DFT results

surface dissociation step HCO* + * → CH* + O* on Al/Ru-terminated RuAl(110) by RPBE//rev-vdW-DF2 (remark: not checked against measurements) → reaction energy E_rxn, non-interacting separate adsorbates -0.74 eV